| Formula | Symmetry | System | Method | Result |
|---|---|---|---|---|
| ordered Hf0.5Zr0.5O2 | P21, #4 | rhenium incorporated on the zirconium sublattice (ReZr), alloy with an ordered atomic arrangement | DD-RSH-CAM | distance from the Re atom to its nearest neighbour, O (charge 0) 1.99 Å; displacement of the Re atom from the lattice site (charge 0) 0.27 Å; distance from the Re atom to its nearest neighbour, O (charge -1) 2.01 Å; displacement of the Re atom from the lattice site (charge -1) 0.40 Å; distance from the Re atom to its nearest neighbour, O (charge -4) 2.00 Å; displacement of the Re atom from the lattice site (charge -4) 1.00 Å |
| zircon (ZrSiO4) | - | rhenium incorporated on the silicon sublattice (ReSi) | r2SCAN | distance from the Re atom to its nearest neighbour, O (charge 0) 1.87 Å; displacement of the Re atom from the lattice site (charge 0) 0.00 Å; distance from the Re atom to its nearest neighbour, O (charge -3) 1.86 Å; displacement of the Re atom from the lattice site (charge -3) 0.65 Å; distance from the Re atom to its nearest neighbour, O (charge -5) 1.98 Å; displacement of the Re atom from the lattice site (charge -5) 0.62 Å |
| normal spinel magnesium aluminate | - | rhenium incorporated on the aluminum sublattice (ReAl) | DD-RSH-CAM | distance from the Re atom to its nearest neighbour, O (charge -2) 2.19 Å; displacement of the Re atom from the lattice site (charge -2) 0.15 Å |
| hafnium silicate | I41/amd, #141 | rhenium incorporated on the hafnium sublattice (ReHf) | DD-RSH-CAM | distance from the Re atom to its nearest neighbour, O (charge -3) 2.17 Å; displacement of the Re atom from the lattice site (charge -3) 0.67 Å |